Calculated properties

At the r2SCAN level, a (010) slab of manganese aluminum silicide MnAlSi in Pnma (7.6 Å film) (remark: doubtful: it includes the strain energy of another functional's geometry) shows a specific surface energy of 2.12 J/m².

At the OFR2 level, a (100) slab of palladium selenide Pd5Se in C2/m (15.4 Å film) (remark: doubtful: it includes the strain energy of another functional's geometry) shows a specific surface energy of 1.41 J/m².